DFT results

monoclinic HfO2 (P21/c), N on O's site next to Sn on Hf's site, charge +1, on the O site with 3 Hf at 2.04 to 2.14 Å; DFT (r2SCAN) (remark: such values missed their lab check, which had only other elements; the frozen core may make Hf's shifts 10 to 20% too large); initial-state Hf 4f core-level shift ΔEB with respect to the perfect crystal for the atom at 2.8 Å from the defect centre: -0.07 eV; initial-state Hf 4f core-level shift ΔEB with respect to the perfect crystal for the atom at 3.0 Å from the defect centre: 0.19 eV; initial-state Hf 4f core-level shift ΔEB with respect to the perfect crystal for the atom at 3.7 Å from the defect centre: 0.35 eV
pre-reactive complex for the protonolysis reaction Rh(OH)2Cl + H2O → Rh(OH)3 + HCl in the gas phase, singlet spin state; ωB97X-D3(BJ); entropy with respect to the infinitely separated reactants (298 K, 1 bar): -144.4 J/(mol K); net charge of the first reactant fragment from Hirshfeld population analysis: -0.14 e
clean Mo(110) surface, band of the in-plane vibration of H bonded to three Mo (mixed with the up-and-down vibration of H bonded to three Mo; the higher in wavenumber of 2 such; one mode per cell) at the reacting site after the step N2H4 → NHNH2* + H* (N2H4 dissociates at a bond to H), cell area 1.1 nm²; rev-vdW-DF2 (remark: such values missed their lab check in r2SCAN+rVV10; the product may have lower forms); harmonic frequency ω: 812 cm^-1
ordered Mg0.5Zn0.5O (Pmc21, orthorhombic), Na-on-Zn substitution, alloy with ordered site occupancies; DD-RSH-CAM (remark: this method missed its lab check on levels); emission bandwidth at 300 K for electron capture by a center of charge 0: 0.70 eV
wurtzite beryllium oxide, B-on-Be substitution adjacent to an interstitial H atom, lowest-energy configuration for each charge state; DFT (r2SCAN) (remark: not checked against measurements); charge-state -2 relaxation volume, Fermi level pinned to the valence band edge: 16.0 Å^3; relaxation volume of the defect with charge -2, electron chemical potential at the CBM: 0.1 Å^3; sensitivity of the defect formation energy to biaxial tensile strain in the (001) plane, charge state -2, electron chemical potential at the VBM: -540 meV/%; minimum ∂E_form/∂ε over orientations, uniaxial tension along [100] with lateral relaxation, charge state -2, Fermi level at Ev: -257 meV/%; formation energy change per unit tensile strain under [100] uniaxial stress, highest value over orientations, q = -2, EF at the valence band maximum: -146 meV/%
SiH3Cl(ads) → SiH3(ads) + Cl(ads) over Si-precovered (14.4 per nm²) Ru/Si-terminated RuSi(110) of the CsCl type, surface cell area 0.97 nm²; rev-vdW-DF2 (remark: this method missed its lab check on clean surfaces' barriers; it binds differently on the clean surface); change in apparent activation energy relative to the clean surface, both measured from the gas phase: 1.42 eV
shorted capacitor of wurtzite Al0.67Sc0.33N (0001) on Pt(111) and under W-ended WN(0001), 8 cation planes thick, ordered alloy with zigzag chains of the rarer cation, fcc Pt and NiAs-type WN strained to fit the film, abrupt single-domain model, polarized away from the top interface; PBEsol with a finer k-mesh on r2SCAN+rVV10 geometries (remark: the same calculation in HSE06 missed its lab check); electron Schottky barrier height with polarization pointing away from the interface: 0.53 eV; EC − EF at the interface that the polarisation points towards: 1.90 eV; Φp (P pointing away from the interface): 2.39 eV; φBp at the interface where P points from the film into the electrode: 1.02 eV
isolated Co adatom on Pt(111) covered with 0.25 ML of N; DFT-PBEsol (remark: not checked against measurements; the added element's arrangement is assumed); adatom migration barrier for hopping in the most favorable direction: 0.404 eV